Calculated properties

amorphous In-Ga-Zn oxide (In:Ga:Zn = 2:1:2), O atom (of a hydroxyl; neighbours In at 2.16 Å (which has 6 O), In at 2.31 Å (6 O); H at 0.969 Å; 0.97 Å from the defect) at interstitial H (charge +1; as a hydroxyl; nearest metals In at 2.6 Å, In at 2.7 Å, Zn at 2.7 Å, Zn at 2.8 Å and Zn at 3.0 Å), 1 eV broadening, energy scale calibrated to ZnO's measured peak; r2SCAN with half a core hole (remark: such values missed their lab check; a learned potential made the glass); O K-edge absorption threshold (taken at a cross-section of 0.25 Mb) 533.13 eV; center of mass of the O K-edge XAS spectrum between 528 and 548 eV 539.65 eV; location of the 1st of 3 maxima in the O K-edge absorption cross-section 535.3 eV; O K-edge XAS peak position (peak 2 of 3) 537.9 eV; O K-edge absorption peak energy (3rd of 3 peaks) 542.1 eV